Q: What does r²SCAN shifted to the HSE06 gap give for La3AgSiS7 in P63?
A: The refractive index perpendicular to the c axis at 589 nm is 2.68 and the refractive index at 589 nm for light polarized along c is 2.64.

Task: estimate the r²SCAN+rVV10 shifted to the HSE06 gap result for monoclinic C$_2$H$_8$CoMoN$_2$O$_4$ in P2$_1$/c.
Answer: n(589 nm) for E ⊥ bc 1.80, index of refraction for b-polarized light (589 nm) 1.83 and refractive index at 589 nm for light polarized along c 1.86